1. orthorhombic Ag3SbS4 [#31], lithium interstitial (Li_{i}): r2SCAN, against HSE06's band edges donor ionization energy ΔED from the conduction band edge 0.11 eV, acceptor ionisation energy (EA − EV) 1.08 eV, depth ΔE of the deepest defect level from the closer of Ec and Ev 0.11 eV
2. Ca3Al2As4 [C2/c], carriers: holes: HSE06 smallest HSE06 direct gap between the top two valence bands near the band edge 0.40 eV
3. AgZn2GaS4 [I-4], neutral Ag vacancy: r²SCAN change in total cell magnetization due to one vacancy 0.00 Bohr magnetons
4. Ti2PbC [P63/mmc]: r²SCAN elastic shear modulus 81 GPa, E-modulus 200 GPa
5. tetragonal PbYO [#129], (001) facet: RPBE RPBE ΔE_ads(*H) -0.64 eV
6. rhombohedral Bi8Cd16NbSb7O48 [#146]: r2SCANh theoretical band gap 3.22 eV
7. ScMoN2 [C2/m]: r²SCAN theoretical band gap 0.00 eV
8. tetragonal LiPrP [#129]: r2SCAN+rVV10 (remark: 4f moments left out) magnetic moment 0.00 μB per atom